Simulation summary

compound	system	theory	remark	result
gas-phase dissociation Nb(NtBu)F⁻ → Nb(NtBu) + F⁻	-	ωB97M-V//ωB97X-D3(BJ)	not checked against measurements; a ground state's spin is unsure	dissociation energy (T = 0 K) 3.91 eV
gas-phase dissociative electron attachment e⁻ + SiH3(CH2tBu) → SiH2(CH2tBu)⁻ + H	-	B2GP-PLYP-D3(BJ)//ωB97X-D3(BJ)	not checked against measurements	thermochemical reaction threshold ΔE(0 K) 2.69 eV
oxygen vacancy in amorphous In–Zn–O (In:Zn = 1:2)	156-atom sample no. 4	HSE06	a learned potential made the glass; not checked against measurements; the RPA puts such levels lower in energy	energy of the conduction band minimum relative to the (+2/0) transition level, between each charge state's most favourable site -0.55 eV
an isolated pair of neutral Ne and Hf atoms	lowest electronic state found, relative to the separate atoms	scalar-relativistic Hartree-Fock	not checked against measurements	interatomic potential at 0.25 Å 6885.3 eV; interatomic potential at 0.3 Å 4441.1 eV; interatomic potential at 0.35 Å 2940.6 eV; interatomic potential at 0.4 Å 2022.0 eV; interatomic potential at 0.45 Å 1438.3 eV; interatomic potential at 0.5 Å 1047.0 eV